Calculated properties

Crystal & Case & Theory & Remark & Total Bader charge of the atoms that came from the gas (at the transition state) [e] \\
\hline
uncovered AlN (10-10) crystal face & etch step *AlCl2 + HCl(g) → *AlCl2-Cl + H (on 1 N), where Cl is shared with Al (HCl splitting its H-Cl bond; once the site has reacted with 2 HCl), 0.93 nm² cell & r2SCAN+rVV10 & the molecule first splits at other atoms; the reference surface relaxed to a lower form; the saddle covers only a later part of the step; the site starts with other ligands than the equation's; charges from the smooth valence density & -0.41 \\